crystal; symmetry; method; result
tetragonal MoPt4; No. 87; DFT-PBEsol; formation energy from the elements -0.29 eV/atom
orthorhombic BaSnZr2O6; No. 44; HSE12; theoretical smallest direct gap 4.411 eV